DFT results

| Formula | Symmetry | Case | Functional | Remark | Result |
|---|---|---|---|---|---|
| monolayer ZrS3 on HfN(100) | - | - | r2SCAN+rVV10 with HSE06 band edges | the sheet didn't stay whole; this method failed a lab check: a barrier's change between two contacts, against spectra | n-type SBH 0.074 eV; p-type SBH 1.95 eV |
| Cd_Al or Cd_Ga at the Al0.5Ga0.5As/GaAs(001) interface | - | areal density 1.56 × 10¹⁴ cm⁻² | HSE06 | - | dopant energy on the Ga sublattice deep inside GaAs, relative to the primary interface site -0.01 eV; site energy w.r.t. the main interface site (substituting for Ga, 4th GaAs atomic layer) 0.00 eV; impurity energy on the Ga sublattice in the first atomic plane of Al0.5Ga0.5As, referenced to the principal interfacial site 0.01 eV; dopant energy on the Ga sublattice deep inside Al0.5Ga0.5As, relative to the primary interface site 0.04 eV |
| Si_Ge at the Al(001)/Ge(001) interface | - | areal density 1.55 × 10¹⁴ cm⁻² | HSE06 | an idealized interface; the same calculation in r2SCAN failed its lab check | electron barrier height 0.41 eV; hole Schottky barrier height 0.34 eV |
| Ir3Ge7(100)/MgO(100) interface | - | - | r2SCAN+rVV10 | - | shortest nearest-neighbor distance across the interface 2.23 Å; interface dipole potential 1.93 eV |
| YZn(111)/Mg2NF(100) interface | - | - | r2SCAN+rVV10 | this method failed a lab check: work of separation | work of separation per unit area 1.29 J m-2 |
| Pd(111) contact to monolayer MoSSe (Se side down) | - | - | r2SCAN+rVV10 with HSE06 band edges | this method failed a lab check: a barrier's change between two contacts, against spectra | n-type SBH 1.142 eV; p-type SBH 0.806 eV |
| Sr0.5Pb0.5SnO3–BaSn0.25Ti0.75O3 heterointerface, strained to GdScO3 (001) | - | - | a dielectric-dependent hybrid + SOC | - | hole barrier from Sr0.5Pb0.5SnO3 into BaSn0.25Ti0.75O3 0.537 eV; calculated Eg(Sr0.5Pb0.5SnO3) 3.392 eV; calculated Eg(BaSn0.25Ti0.75O3) 3.521 eV |
| amorphous LaNbO4 in contact with 4H-SiC | - | - | r2SCAN with hybrid band edges | a learned potential made the glass; this method failed a lab check: barrier for electrons | electron barrier from 4H-SiC into LaNbO4 -0.123 eV |
| bilayer AlO(OH) | - | - | r2SCAN+rVV10 | - | separation energy per unit area 0.936 J m-2; in-plane interlayer spring constant per unit area (k∥) 150.7 GPa/nm; vertical separation Δz from the lower layer's top atom to the upper layer's bottom atom 0.522 Å |
| RhTe2 contact to monolayer SnSe2 | - | - | r2SCAN+rVV10 with HSE06 band edges | this method failed a lab check: a barrier's change between two contacts, against spectra | n-type SBH 0.137 eV; p-type SBH 1.298 eV |
| K(110) on Pb-ended PbTiO3(100) (tetragonal perovskite structure) | - | - | r2SCAN+rVV10 with HSE06 band edges | - | n-type SBH 0.37 eV |
| Al0.1875Ga0.8125N/Al0.4375Ga0.5625N on GaN(0001) | - | - | HSE06 + SOC | - | electron barrier from Al0.1875Ga0.8125N into Al0.4375Ga0.5625N 0.286 eV; calculated Eg(Al0.1875Ga0.8125N) 3.572 eV; calculated Eg(Al0.4375Ga0.5625N) 4.003 eV |
| NbC(100)/CsAuCl3(001) interface | - | - | r2SCAN+rVV10 | this method failed a lab check: work of separation | work of separation per unit area 0.32 J m-2 |
| ZrCoBi(110)/NaHF2(11-20) interface | - | - | r2SCAN+rVV10 | - | work of separation per unit area 0.69 J m-2; shortest nearest-neighbor distance across the interface 2.07 Å; interface dipole potential 1.45 eV |
| 4H-SiC(000-1)/PdGa5 interface | - | - | r²SCAN | - | interfacial energy 1.35 J m-2 |
| silicon carbide | P63mc (6H) | - | dielectric-dependent hybrid r2SCAN | - | calculated band-gap energy 3.29 eV |
| crystalline Ta/amorphous Al2O3, with 2 O/nm² at the interface | - | - | r²SCAN | a learned potential made the glass; this method failed its lab check | Φm,eff 4.085 eV |
| AsS2(100) with a NbSi2(0001) overlayer | - | - | r2SCAN+rVV10 with HSE06 band edges | this method failed a lab check: a barrier's change between two metals on one substrate | n-type SBH 0.80 eV; p-type SBH 1.25 eV |
| Si(111)/Nb3Ga2 interface | - | - | r2SCAN with HSE06 band edges | this method failed its lab check | n-type SBH 0.39 eV; p-type SBH 0.73 eV |
| NaH(100)/BeS(110) interface | - | - | r2SCAN+rVV10 with HSE06 band edges | - | hole barrier from NaH into BeS -0.03 eV; electron barrier from BeS into NaH 0.78 eV |
| amorphous-SiO2/mostly crystalline HfO2 interface with a layer of cerium oxide | - | - | r²SCAN | a learned potential made the glass | ΔVt -0.481 V; extra thickness 2.979 Å; relative energy per cation (crystalline oxide = 0) 0.513 eV |
| HfRu(110)/SiC(110) (F-43m) interface | - | - | r2SCAN+rVV10 | - | shortest nearest-neighbor distance across the interface 2.27 Å; interface dipole potential 0.13 eV |
| ZnSnSb2(100)/ZnTe(100) interface, coincidence cell 2 | - | - | r2SCAN+rVV10 | not checked against measurements | hole barrier from ZnSnSb2 into ZnTe 0.43 eV; electron barrier from ZnTe into ZnSnSb2 -1.09 eV |
| HfTe2 contact to monolayer MoSe2 | - | - | r2SCAN+rVV10 with HSE06 band edges | this method failed a lab check: a barrier's change between two contacts, against spectra | n-type SBH 1.043 eV; p-type SBH 0.762 eV |
| crystalline Hf3TaN4/amorphous Al2O3, with 7 O/nm² at the interface | - | - | r²SCAN | a learned potential made the glass | separated-electrode WF 4.959 eV |
| YPd3 on GaN(0001) | - | - | r2SCAN with HSE06 band edges | this method failed its lab check | n-type SBH 1.45 eV; p-type SBH 1.70 eV |
| Si(110)/V5Si3 interface, with Ti segregation | - | - | r2SCAN with HSE06 band edges | this method failed its lab check | n-type SBH 0.40 eV; p-type SBH 0.72 eV |
| HfIr3(111)/TaTe2(20-1) interface | - | - | r2SCAN+rVV10 | - | work of separation per unit area 1.73 J m-2; shortest nearest-neighbor distance across the interface 2.63 Å; ΔΦ (HfIr3 relative to TaTe2) -0.04 eV |
| Fd-3m ZnGa2O4(100) on Fm-3m KH(100) | - | - | r2SCAN+rVV10 with HSE06 band edges | - | hole barrier from ZnGa2O4 into KH -1.89 eV; electron barrier from KH into ZnGa2O4 -1.98 eV |
| AlN(0001)/YSn3 interface | - | - | r2SCAN with HSE06 band edges | this method failed its lab check | n-type SBH 2.27 eV; p-type SBH 3.34 eV |
| TiTc(100)/LaTe(100) interface | - | - | r2SCAN+rVV10 | - | work of separation per unit area 2.46 J m-2; shortest nearest-neighbor distance across the interface 2.37 Å; ΔΦ (TiTc relative to LaTe) 1.46 eV |
| crystalline Re/amorphous Al2O3 | - | - | r2SCAN with HSE06 band edges | a learned potential made the glass; doubtful | p-type SBH 4.002 eV |